Crystal	Symmetry	Case	Method	Remark	Result
CdAsO2Cl	P2_1/m	on the lattice of CdSbO2Cl	PBEsol	-	lowest optical phonon frequency at Γ (imaginary shown as negative) -222.1 cm-1; mean electronic dielectric constant ε∞ 4.484; polarization-averaged long-wavelength refractive index 2.117
Cu2AuBiSe4	I-42m	-	PBEsol	-	enthalpy of formation -0.08 eV per atom
La3ZnN	P4/mmm	-	PBEsol	without LO-TO splitting	maximum zone-center phonon frequency (no LO-TO splitting) 368 cm-1
Zn5S3Te2	Imm2	-	PET-OMat-S (machine-learned potential)	-	bulk elastic modulus 53 GPa
Ti3WAl4	C2/m	-	r²SCAN+SOC	-	volume 15.7 Å^3/atom
Bi3InS6	R3m	+1.5% biaxial strain in the (0001) plane	DD-RSH-CAM+SOC	-	calculated Eg (direct) 0.798 eV
ZrV3	Fm-3m	-	PBEsol	-	enthalpy of formation 0.20 eV per atom
Mg2Zn3Se4Te	Imm2	at 8 GPa	PBEsol	-	calculated Eg 1.55 eV
MoSSe	P2_1/m	on the lattice of ZrSSe	r²SCAN+rVV10	-	lowest optical phonon frequency at Γ (imaginary shown as negative) 55.56 cm-1
NbIrPb	F-43m	-	HSE06	-	calculated Eg 1.41 eV
Cs3RbAu2HCl	Pm	-	PET-OMat-S (machine-learned potential)	-	polycrystalline transverse sound velocity 1.073 km/s; Debye temperature from elastic constants 100.7 K
SrZn2O3	Immm	-	r2SCAN	-	εs 21.4
TiTaZn2	P4/mmm	-	MACE-MPA-0 (machine-learned potential)	-	lowest optical phonon frequency at Γ (imaginary shown as negative) 107.8 cm-1
Pt2TeSSe2	C2/m	-	LDA	doubtful: it includes the strain energy of another functional's geometry	mixing energy relative to PtSSe and PtTeSe in the P2/m structure 30.56 meV atom⁻¹
Hg2Zn3S5	R3m	-1% uniaxial strain along [11-20]	HSE06	-	calculated Eg 1.55 eV
TaAu6Al	P4/mmm	-	PBEsol	-	enthalpy of formation -0.04 eV per atom
L12 CrNi3	Pm-3m	-	WC	-	density of states within about 0.2 eV of the Fermi energy 1.178 states/eV per atom; ⟨vF⟩ 2.063 10⁵ m/s; near-EF spin polarization 77.02 %; largest on-site spin moment 2.279 μ_B
CaCuGe	P-6m2	-	r2SCAN	-	enthalpy of formation -0.50 eV per atom
Ta2N (ditantalum nitride)	P6_3/mmc	on the lattice of Mo2N	HSE06	without LO-TO splitting	maximum zone-center phonon frequency (no LO-TO splitting) 753 cm-1
Cu2CdSiS2TeSe	P1	-	MACE-MPA-0 (machine-learned potential)	-	polycrystalline transverse sound velocity 2.073 km/s; Debye temperature from elastic constants 244.5 K
Hg3BeSeTe3	Pmm2	-	evGW0@r²SCAN	-	calculated Eg (direct) 0.529 eV
In4PN2Sb	Pm	-	HSE12s	-	volume 21.3 Å^3/atom
K2GeBr4	C2/m	on the lattice of K2SnBr4	TPSS	-	calculated Eg (direct) 2.591 eV
CdHgZn2Te4	Amm2	-	Stillinger-Weber (force field)	-	bulk elastic modulus 47 GPa